Simulation summary

Calculations on a 5-layer stack of WS2 in AbA CaC AbA BcB CaC stacking (bottom-up stacking notation, uppercase anions) with rev-vdW-DF2 (remark: not checked against measurements) yield a change in average atomic-site electrostatic potential from layer 1 to layer 2 (numbered from the bottom up) of 68.5 mV, a change in average atomic-site electrostatic potential from layer 2 to layer 3 (numbered from the bottom up) of -60.6 mV, a change in average atomic-site electrostatic potential from layer 3 to layer 4 (numbered from the bottom up) of -61.2 mV and a change in average atomic-site electrostatic potential from layer 4 to layer 5 (numbered from the bottom up) of -68.9 mV.
Calculations on a 5-layer stack of WSe2 in AbA BcB CbC BcB AbA stacking (sites lettered from the bottom, anions in capitals) with rev-vdW-DF2 with spin-orbit coupling (remark: not checked against measurements) yield a change in average atomic-site electrostatic potential from layer 1 to layer 2 (numbered from the bottom up) of -41.7 mV, a change in average atomic-site electrostatic potential from layer 2 to layer 3 (numbered from the bottom up) of -1.3 mV, a change in average atomic-site electrostatic potential from layer 3 to layer 4 (numbered from the bottom up) of 1.3 mV and a change in average atomic-site electrostatic potential from layer 4 to layer 5 (numbered from the bottom up) of 41.7 mV.
With rev-vdW-DF2, we obtain for a 3-layer GaSe slab with the stacking sequence AbbA BccB CaaC (bottom-up stacking notation, uppercase anions) (remark: not checked against measurements) a change in average atomic-site electrostatic potential from layer 1 to layer 2 (numbered from the bottom up) of -14.2 mV and a change in average atomic-site electrostatic potential from layer 2 to layer 3 (numbered from the bottom up) of -34.8 mV.
Calculations on a 3-layer stack of InSe in AbbA CaaC AccA stacking (sites lettered from the bottom, anions in capitals) with r²SCAN+rVV10 (remark: not checked against measurements) yield a change in average atomic-site electrostatic potential from layer 1 to layer 2 (numbered from the bottom up) of 14.1 mV, an electron transfer into layer 2 from the underlying layer 1 of -0.42 ×10¹² cm⁻², a change in average atomic-site electrostatic potential from layer 2 to layer 3 (numbered from the bottom up) of -14.1 mV and an electron transfer into layer 3 from the underlying layer 2 of 0.13 ×10¹² cm⁻².
Calculations on a 5-layer stack of MoS2 in AbA BcB CaC AbA CaC stacking (sites lettered from the bottom, anions in capitals) with HSE06 on r²SCAN+rVV10 geometries (remark: not checked against measurements) yield a change in average atomic-site electrostatic potential from layer 1 to layer 2 (numbered from the bottom up) of -43.3 mV, a change in average atomic-site electrostatic potential from layer 2 to layer 3 (numbered from the bottom up) of -51.4 mV, a change in average atomic-site electrostatic potential from layer 3 to layer 4 (numbered from the bottom up) of -50.8 mV and a change in average atomic-site electrostatic potential from layer 4 to layer 5 (numbered from the bottom up) of 42.3 mV.
With rev-vdW-DF2, we obtain for a 3-layer stack of α-In2Se3 (fourfold side down) in AbBcA BcCaB CaAbC stacking (sites lettered from the bottom, anions in capitals) (remark: not checked against measurements; rough, as the gap is nearly or fully closed) a change in average atomic-site electrostatic potential from layer 1 to layer 2 (numbered from the bottom up) of -647.9 mV and a change in average atomic-site electrostatic potential from layer 2 to layer 3 (numbered from the bottom up) of -612.0 mV.
Calculations on MoSe2 (3 ML, layer sequence AbA BcB CbC) (bottom-up stacking notation, uppercase anions) with LDA (remark: not checked against measurements) yield a change in average atomic-site electrostatic potential from layer 1 to layer 2 (numbered from the bottom up) of -51.7 mV and a change in average atomic-site electrostatic potential from layer 2 to layer 3 (numbered from the bottom up) of -16.1 mV.
Calculations on an 8-layer stack of BN in Ab Bc Ca Ab Bc Ca Ab Bc stacking (bottom-up stacking notation, uppercase anions) with optB86b-vdW (remark: not checked against measurements) yield a change in average atomic-site electrostatic potential from layer 1 to layer 2 (numbered from the bottom up) of 163.3 mV, a change in average atomic-site electrostatic potential from layer 2 to layer 3 (numbered from the bottom up) of 147.6 mV, a change in average atomic-site electrostatic potential from layer 3 to layer 4 (numbered from the bottom up) of 146.7 mV, a change in average atomic-site electrostatic potential from layer 4 to layer 5 (numbered from the bottom up) of 146.6 mV, a change in average atomic-site electrostatic potential from layer 5 to layer 6 (numbered from the bottom up) of 146.4 mV and a change in average atomic-site electrostatic potential from layer 6 to layer 7 (numbered from the bottom up) of 145.0 mV.
Calculations on a 3-layer stack of MoSi2N4 in AbBcBbA BcCaCcB CaAbAaC stacking (bottom-up stacking notation, uppercase anions) with r²SCAN+rVV10 (remark: not checked against measurements) yield a change in average atomic-site electrostatic potential from layer 1 to layer 2 (numbered from the bottom up) of 132.4 mV, an electron transfer into layer 2 from the underlying layer 1 of -2.62 ×10¹² cm⁻², a change in average atomic-site electrostatic potential from layer 2 to layer 3 (numbered from the bottom up) of 125.2 mV and an electron transfer into layer 3 from the underlying layer 2 of -2.63 ×10¹² cm⁻².
With HSE06 on r²SCAN+rVV10 geometries, we obtain for a 3-layer stack of WSi2N4 in AbBcBbA BcCaCcB CbBaBbC stacking (bottom-up stacking notation, uppercase anions) (remark: not checked against measurements) a change in average atomic-site electrostatic potential from layer 1 to layer 2 (numbered from the bottom up) of 132.3 mV and a change in average atomic-site electrostatic potential from layer 2 to layer 3 (numbered from the bottom up) of -2.1 mV.